Simulation summary

We ran rev-vdW-DF2 on an ordered monolayer of the thiol C6H6S (R-SH → RS* + H*, R = phenyl, H* on a surface anion) on bare AlN(10-10) (4.32 molecules per nm², 2 per cell) and found that its average number of molecule–surface bonds is 1.5 per molecule and its average S(molecule)–Al(surface) bond distance is 2.39 Å.
We ran rev-vdW-DF2 on an ordered monolayer of the phosphonic acid C12H27O3P (R-PO(OH)2 → RPO3H* + ½ H2, R = dodecyl) on clean Ta(110) single-crystal surface (packing density 5.21 molecules/nm², 2 per supercell) and found that its average number of molecule–surface bonds is 3 per molecule.
When an ordered monolayer of the phosphonic acid C6H2F5O3P (R-PO(OH)2 → RPO3H* + ½ H2, R = pentafluorophenyl) on clean Mo(110) single-crystal surface (packing density 2.86 molecules/nm², 1 per supercell) is calculated with rev-vdW-DF2, the average number of molecule–surface bonds is 4 per molecule and the average O(molecule)–Mo(surface) bond distance is 2.30 Å.
When an ordered monolayer of the phosphonic acid C6H2F5O3P (R-PO(OH)2 → RPO3H* + ½ H2, R = pentafluorophenyl) on clean Ir(111) single-crystal surface (packing density 2.62 molecules/nm², 1 per supercell) is calculated with rev-vdW-DF2, the average number of molecule–surface bonds is 2 per molecule and the average O(molecule)–Ir(surface) bond distance is 2.18 Å.
We ran rev-vdW-DF2 on an ordered monolayer of the phosphonic acid C6H7O3P (R-PO(OH)2 → RPO3H* + H*, R = phenyl, H* on a surface anion) on bare hexagonal La2O3(0001) (4.99 molecules per nm², 2 per cell) (remark: protons moved, so the layer isn't quite the equation's product; includes a rearrangement of the surface) and found that its average number of molecule–surface bonds is 4.5 per molecule and its average O(molecule)–La(surface) bond distance is 2.60 Å.